Ag6 Ca1 Sn2 [P4/mmm] by r²SCAN-L → DOS within ~0.2 eV of E$_{F}$ 0.261 states/eV per atom